Crystal	Symmetry	System	Method	Remark	Result
lead cadmium sulfide (PbCd₃S₄)	R3m, #160	-	GGA-PBE	-	lattice constant a 4.234 Å; lattice constant c 43.79 Å; density 4.928 g/cm³; mean distance to the nearest neighbour 2.604 Å
intermetallic MoCu₅	R3̄c, #167	(0001) biaxial strain, ε = +3%	LDA	-	density of states within about 0.4 eV of the Fermi level 0.802 states/eV per atom; energy relative to the unstrained cell 19.77 meV/atom; mean in-plane stress, positive in tension 8.347 GPa
ZrGeSi₄N₈	Pm, #6	+3% [001] uniaxial strain	GGA-PBE	-	longest distance from Ge to its first shell of neighbours 1.928 Å; mean transverse strain -0.908 %
lanthanum bismuth gallium oxide (LaBiGa₂O₆)	P4/mmm, #123	-	GGA-PBE	-	lowest optical phonon at the zone centre (negative if imaginary) -167.2 cm⁻¹; mean electronic relative permittivity 6.606; long-wavelength refractive index (mean over directions) 2.570; birefringence (extraordinary less ordinary index) -0.057
hafnium chloride (HfCl₄)	P2/c, #13	-	HSEsol	-	calculated smallest direct gap 5.161 eV
magnesium titanium oxide (MgTiO₃)	C2/c, #15	-	LDA+U	doubtful	hole mass (harmonic mean over directions) 2.886 m_e
WSeTe	-	2D sheet	r²SCAN	doubtful	ionization energy 5.50 eV
Al4P3As	Amm2	-	HSE	-	calculated smallest direct gap 2.187 eV